DFT results

## PtNi₃Ti₄Ge₄ in P4̄3m
PBEsol results
mean electron mass: 0.78 m_e

## BaSr3Sb2O in I4mm
TASK results
mean electron mass: 0.27 m_e

## Al₂MgSe₄ in R3̄m
r2SCAN+D3(BJ) results
mean electron mass: 0.21 m_e

## InAl₅P₂Bi₃As in P1
r2SCAN results
mean electron mass: 0.07 m_e

## KCsSiF₂Br₂Cl₂ in F222
MVS results
mean electron mass: 0.65 m_e

## Rb3TaSe3Te in Cmc21
PBEsol results
mean electron mass: 1.00 m_e

## Al5InP2As3Sb in Pmm2
r2SCAN results
remark: doubtful
mean electron mass: 0.32 m_e

## Mg₄N₂HF in Imma
optB88-vdW results
mean electron mass: 0.75 m_e

## Mg2CdHf3N6 in P31m
r2SCAN results
mean electron mass: 0.80 m_e

## BiSr₄Te₂Br in I4/mmm
PBEsol results
remark: doubtful
mean electron mass: 0.34 m_e

## WU₃N₈ in Pm3̄m
TM results
mean electron mass: 0.85 m_e

## Pb₆Ba₂Se₅S₃ in I4/mmm
PBEsol results
mean electron mass: 0.14 m_e

## Ba₃SiGe₂O₉ in R3̄m
LDA results
mean electron mass: 0.33 m_e

## SbSe₂ in C2/m, 2D sheet, number of layers: 1
LDA results
mean electron mass: 0.31 m_e

## Al₅AsP₃Sb in Cm
mTASK results
remark: doubtful
mean electron mass: 0.34 m_e

## Rb₂TeBr₂Cl₂I₂ in C2/m
TASK results
remark: doubtful
mean electron mass: 0.78 m_e

## Ba2PbF6 in Immm
PBEsol results
mean electron mass: 0.94 m_e

## CdPb₂S₃ in Immm
LDA results
remark: doubtful
mean electron mass: 0.19 m_e

## Be4Sn4P6BiSb in P1
MGGAC results
mean electron mass: 0.47 m_e

## FeC₆Sn₂N₆ in P3̄
r2SCAN+D3(BJ) results
mean electron mass: 1.93 m_e

## TlHF2 in C2/m
PBEsol results
mean electron mass: 0.59 m_e

## Al₂Ga₄BiScN₈ in Pm
rSCAN results
remark: doubtful
mean electron mass: 0.65 m_e

## Ga₅InTeSe₃S₂ in Cm
r2SCAN+D3(BJ) results
mean electron mass: 0.17 m_e

## TaCaNO₂ in I4/mcm
HSEsol results
mean electron mass: 0.35 m_e

## Zr2Pt2GaBi in I-42d
r2SCAN results
mean electron mass: 0.84 m_e

## Zn₄HgSTe₄ in R3m
HISS+SOC results
mean electron mass: 0.12 m_e

## BaSbO3 in C2/m
rSCAN results
remark: doubtful
mean electron mass: 0.27 m_e

## Pb₅S₂I₆ in C2/m, 2D sheet, 3-layer
HSE12s results
mean electron mass: 0.40 m_e

## WSSe in Pm, 2D sheet, number of layers: 1
LDA results
mean electron mass: 0.36 m_e

## GaAlAg₂S₄ in I4̄
PBEsol results
mean electron mass: 0.18 m_e

## VCu₃STe₃ in R3m
HSE06 results
remark: doubtful
mean electron mass: 1.06 m_e

## Cu4ICl3 in P-43m
GFN1-xTB (tight binding) results
mean electron mass: 0.34 m_e